Simulation summary

- Cs6AuSbTe (P-6, #174): an optimally tuned hybrid with spin-orbit coupling computed band gap 1.19 eV
- CuNi2O3 (Cmcm, #63): r²SCAN volume 9.3 Å³ per atom